Computed values

When a sheet of BiSbI6 (uniaxial strain ε_xx = -1%, x ∥ shortest lattice vector) is calculated with PET-OMat-S (machine-learned potential), the ΔE vs. the undeformed cell is 0.199 meV per atom and the uniaxial stress (tension positive) is -0.101 N/m.

When In4Ga3P6As in Cm (+1.12% shear strain between [010] and [100]) is calculated with DFT-r2SCAN, the ΔE vs. the undeformed cell is 0.479 meV per atom and the shearing stress is 0.579 GPa.

We ran DFT-PBEsol on PbTiBa2O6 in Fm-3m, #225 (under biaxial strain of -3.6% in the (001) plane) and found that its ΔE vs. the undeformed cell is 39.05 meV per atom and its avg. in-plane stress (+ = tension) is -13.02 GPa.

When TaVN2 in Imm2 (-4.5% uniaxial strain along [010], other dimensions held) is calculated with DFT-PBEsol, the ΔE vs. the undeformed cell is 58.99 meV per atom and the uniaxial stress (tension positive) is -45.30 GPa.

When A15 PtV3 (+3% [001] uniaxial strain, lateral dimensions fixed) is calculated with PET-OMat-S (machine-learned potential), the ΔE vs. the undeformed cell is 13.60 meV per atom and the uniaxial stress (tension positive) is 10.17 GPa.

We ran PET-MAD-S 1.6+D3(BJ) (machine-learned potential) on Mg2GeO4 in P-3m1, #164 (+1.6% [11-20] uniaxial strain, lateral dimensions fixed) and found that its ΔE vs. the undeformed cell is 1.574 meV per atom and its uniaxial stress (tension positive) is 2.851 GPa.

When BiAlO3 in R3m (-1.2% biaxial strain in the (0001) plane) is calculated with revTPSS, the ΔE vs. the undeformed cell is 4.225 meV per atom and the avg. in-plane stress (+ = tension) is -4.931 GPa.

We ran DFT-PBE on SnGe7Si2 in R3m (+1.5% biaxial strain in the (0001) plane) and found that its ΔE vs. the undeformed cell is 4.292 meV per atom and its avg. in-plane stress (+ = tension) is 2.000 GPa.

When ZrSi3O8 in C2 (+3% shear strain between [010] and [100]) is calculated with PET-OMat-S (machine-learned potential), the ΔE vs. the undeformed cell is 1.507 meV per atom and the shearing stress is 0.817 GPa.

We ran DFT-r2SCAN on ordered Sn0.5Ge2.5N4 in R-3m, #166 (under biaxial strain of -2.4% in the (11-20) plane) and found that its ΔE vs. the undeformed cell is 22.30 meV per atom and its avg. in-plane stress (+ = tension) is -14.01 GPa.

When GaCr2C MAX phase (+3% [1-100] uniaxial strain, lateral dimensions fixed) is calculated with MACE-MPA-0 (machine-learned potential), the ΔE vs. the undeformed cell is 9.118 meV per atom and the uniaxial stress (tension positive) is 8.289 GPa.

When HgCd2STe2 in Imm2, #44 (-0.8% [001] uniaxial strain) is calculated with Stillinger-Weber (force field), the ΔE vs. the undeformed cell is 0.274 meV per atom and the uniaxial stress (tension positive) is -0.352 GPa.